First-principles data

| Compound | Symmetry | Functional | Mean atomic volume [Å3/atom] |
|---|---|---|---|
| Lu2AgP2O | C2/m | r2SCAN+D3(BJ)-ATM | 17 |